| Formula | Case | Theory | Remark | Result |
|---|---|---|---|---|
| amorphous In-Ga-Zn oxide (In:Ga:Zn = 4:1:1) | O atom (bonded to 1 In, 1 Ga and 1 Zn; to 2 In, 1 Ga and 1 Zn without the defect; 2.54 Å from the defect) at an O vacancy with one H 4.0 Å away (charge -1; as H on metal; the missing O was bonded to 4 In; the metals nearest to the vacant site are In at 1.7 Å, In at 1.9 Å, In at 2.0 Å, Zn at 3.7 Å and Ga at 3.8 Å) | LAK on r2SCAN geometries | such values missed their lab check; a learned potential made the glass; metals trap two of the electrons, and in HSE06 such forms are almost never as stable as charge +1 | ¹⁷O quadrupole coupling constant (C_Q) 4.52 MHz |
| the transition state of the gas-phase addition W((CH3)3CN)2(N(CH3)2)2 + H2 → WH((CH3)3CNH)((CH3)3CN)(N(CH3)2)2 | singlet path | ωB97X-D3(BJ) | - | abs(ν_imag) 1652 1/cm; W···H separation in the additional bonding contact between the reactants 1.89 Å; Mayer bond order for the additional inter-reactant W-H bond 0.31; Hirshfeld charge of the first reactant fragment 0.00 e |
| the aqueous cleavage of the Si-O bond of Si(CH=CH2)(CH3)2-OSiH3 (a cluster model of a silylated oxide or low-k film) by water | 3 further explicit waters, in pure water, direct path with no adduct | ωB97M-V/SMD//B3LYP-D4 | this method missed its lab check | free energy of the pre-reaction complex with respect to the isolated reactants at 25 °C 20.9 kJ mol⁻¹; free-energy barrier from the separated reactants for forming one Si–O bond and cleaving another Si–O bond with 4 hydrogen transfers at 25 °C 137.4 kJ mol⁻¹; Gibbs energy ΔG of the post-reactive complex relative to the reactants at infinite separation (25 °C) 31.4 kJ mol⁻¹ |
| F-covered monoclinic HfO2(-111), 18.3 F atoms/nm² | ligand transfer F* + TiCl4 → Cl* + TiFCl3, which hands Cl to a top Hf atom (originally bonded to 5 F and 3 O; already with 2 Cl in place of as many F; already 2.8 Å from its original site), 1.31 nm² cell | ωB97M-V//r2SCAN+rVV10 | not checked against measurements; the starting surface has a lower form; the surface is metastable, as it has a lower form | relative energy of the most stable bound configuration found, referenced to the separated reactants -1.60 eV; ΔE (most strongly bound state found → separated products) 1.74 eV |
| otherwise clean GaAs(110) under −1.5% in-plane strain | reaction CH3* + H* → CH4(g) (recombinative desorption) at two bonded surface atoms (Ga-CH3 and As-H), 1.31 nm² cell | transition-state theory on ωB97M-V//r2SCAN+rVV10 | r2SCAN+rVV10 missed its lab check on barriers; a higher saddle may lie on the way | log₁₀ of the first-order rate constant for barrier crossing at 400 °C, in s⁻¹ 0.0; log₁₀ of the first-order rate constant for barrier crossing at 550 °C, in s⁻¹ 2.4; log₁₀ of the first-order rate constant for barrier crossing at 700 °C, in s⁻¹ 4.0 |
| single Ag atom adsorbed on Ru(10-10) | - | PBEsol | the same calculation in r2SCAN+rVV10 missed its lab check on metal adatoms | atomic adsorption energy with respect to the isolated atom (negative means binding) -3.180 eV |
| bare rutile SnO2(110) | ordered monolayer of the alcohol C12H26O (R-OH → RO* + H*, R = dodecyl, H* on a surface anion), 3.11 molecules per nm², 2 per cell | r2SCAN+rVV10 on rev-vdW-DF2 geometries | not checked against measurements; sensitive to the slab's thickness | grafting energy per molecule from the vapour onto the ungrafted surface (favourable when negative) -2.85 eV |
| nitrogen on the oxygen site in an amorphous HfO2/amorphous SiO2 stack between TiN(001) electrodes with 1.7 excess oxygen atoms per nm² | 7.2 Å from the electrode's outer plane at interface 1 (with the amorphous HfO2), in the amorphous HfO2, at a site bonded to 3 Hf, 8.6×10¹³ per cm² | r²SCAN | one site in one model; includes a wider rearrangement of the stack; not checked against measurements | E_f(E_F,electrode) relative to molecular N2 and molecular O2 2.76 eV |
| gaseous SeOBr | name: bromooxoselenium | binary-encounter-Bethe (BEB) theory on G0W0 levels//ωB97X-D3(BJ) | not checked against measurements | total ionisation cross section σ_ion for 70 eV electrons 9.42 Å²; total ionisation cross section σ_ion for 100 eV electrons 9.06 Å²; total ionisation cross section σ_ion for 200 eV electrons 7.06 Å²; total ionisation cross section σ_ion for 500 eV electrons 4.09 Å²; total ionisation cross section σ_ion for 1000 eV electrons 2.46 Å² |
| free-standing defect-free H-phase MoS2 monolayer with one Ti adatom, at 4% biaxial tensile strain | - | r2SCAN+rVV10 | not checked against measurements; may not be converged; assumes that the spin changes freely | penetration barrier through the sheet from the most stable site 1.02 eV |
| zb-Al0.75Sc0.25N:Zn,Zr with Zn on 4.17% and Zr on 4.17% of cation sites | stress-free, one quasi-random Al32Sc12Zr2Zn2N48 cell | r2SCAN+rVV10 | - | volume/cation 23.14 Å³ |
| slab model of the orthorhombic Pca21 Hf0.5Zr0.5O2 (101) surface (free-standing, 4 cation layers) | polar axis c, Hf and Zr in alternate planes, 1×2 cell, with 1 × (O²⁻ added on the positive face and O²⁻ taken off on the negative face) per 74 Å² cell | PBEsol on r2SCAN+rVV10 geometries | not checked against measurements; the bare film is only metastable; it may have no barrier to the lower form; only metastable | total-energy difference from the pristine slab per charge pair introduced at the surfaces (negative = stabilizing) -0.406 eV |